Calculated properties

When NbVS2Se2 in P-3m1 (NM calculation) is calculated with rVV10, the lattice constant a is 3.395 Å, the lattice constant c is 12.13 Å, the density is 5.020 g/cm³ and the mean distance to the nearest neighbour is 2.509 Å. We ran PBEsol+U on LaGd2SnO in P4/mmm (remark: not the ground state) and found that its net magnetic moment is 3.05 μB per atom. When CrCo2 in Cmcm (+1% biaxial strain parallel to (001)) is calculated with optB86b-vdW, the density of states within about 0.2 eV of the Fermi level is 1.160 states/eV per atom. We ran r2SCAN on BaHfPd2Sb2 in P-3m1 and found that its density of states within about 0.2 eV of the Fermi level is 0.344 states/eV per atom. When Ag4Co in Ibam is calculated with PET-OMat-S (machine-learned potential), the volume is 16.9 Å³ per atom. We ran MACE-MPA-0 (machine-learned potential) on In3PAs2 in P4/mmm and found that its lowest optical phonon at the zone centre (negative if imaginary) is -70.94 cm⁻¹. We ran PBEsol on BaCaAl2O5 in Cm and found that its mean electron effective mass is 0.45 electron masses. When BaPdRhGe2 in F222 (at 1.5 GPa) is calculated with PBEsol, the density of states within about 0.4 eV of the Fermi level is 0.605 states/eV per atom. When Zr3Rh2PdAlIn2 in Amm2 (+2% biaxial strain parallel to (001)) is calculated with r2SCAN, the density of states within about 0.2 eV of the Fermi level is 0.509 states/eV per atom, the energy relative to the unstrained cell is 8.953 meV/atom and the mean in-plane stress, positive in tension is 3.753 GPa. When Sc3Cu2Hg in P4/mmm is calculated with SG4 (remark: without LO-TO splitting), the highest zone-center phonon frequency is 235 cm⁻¹. When Ba2Pd4AuP3 in P-4m2 is calculated with HSE06, the formation energy is -0.75 eV per atom. When Co6CuAu in P2/m is calculated with PBEsol, the net magnetic moment is 1.23 μB per atom.